Computed values

Formula & Symmetry & Case & Theory & Remark & Net spin moment of the cell [μB] & Largest spin moment on one atom [μB] \\
\hline
hexagonal SrTa4O11 & P6322, no. 182 & Sc_{Ta} center (site 1 of 2), 1 in every 8 substituted & DFT (r2SCAN) & - & 2 & 0.169 \\
rhombohedral CsLaSTe & R3m, no. 160 & Va_{Te}⁰ center, 28-atom supercell & DFT (r2SCAN) & doubtful: the moment doesn't fit the electron count, so bands are partly filled on this k-mesh & 1.41 & 0.077 \\